Q: What does HSE06 ΔSCF on r2SCAN geometries give for a Zn atom (with a share of the trapped electrons; neighbours O at 1.99, 2.02 and 2.03 Å; nearest metal In at 2.55 Å; 5.51 Å from the defect) at interstitial H (charge -1; as a hydroxyl; nearest metals Zn at 2.5 Å, Ga at 2.6 Å, Ga at 2.6 Å, Zn at 2.7 Å and In at 3.0 Å) in amorphous InGaZnO₄ (remark: not checked against measurements; a learned potential made the glass; it may ionize in a larger cell; metals trap two of the electrons, and in HSE06 such forms are almost never as stable as charge +1; includes a lasting rearrangement of the glass; without the cell's charged background, about 0.2 eV higher per unit of positive charge)?
A: The core-level Zn 2p binding-energy shift (relative to its element's mean in the defect-free film) is -0.10 eV.

Task: estimate the PBEsol ΔSCF on r2SCAN+rVV10 geometries result for a C atom (in CH3Cl2HfO; bonded to 3 H and O) of the adsorbed product of the step O-HfCl3* + MeOH → O-HfCl2(OMe)* + HCl (earlier: HfCl4 binds at O-H and loses Cl as HCl) on low-cristobalite SiO₂ (101) facet terminated by single silanols at 4.9/nm² (coverage 0.61 per nm²) (remark: its lab check passed, but had no case like this; the product may have lower forms).
Answer: core-level C 1s binding energy (from the vacuum level of the adsorbate-free surface, calibrated to one measured line) 291.91 eV

Task: estimate the DD-RSH-CAM result for an aluminum-on-titanium substitution in ordered PbZr₀.₅Ti₀.₅O₃ (R3m) (remark: a lower state may be missing; this method missed its lab check).
Answer: transition level above valence band (+1/-1) 0.57 eV and transition level below conduction band (+1/-1) 3.82 eV

Task: estimate the RPBE//rev-vdW-DF2 result for the reaction CH2CCH2* + O* → CH2CCH* + OH* on Ir(211).
Answer: activation barrier from the separately adsorbed reactants 1.68 eV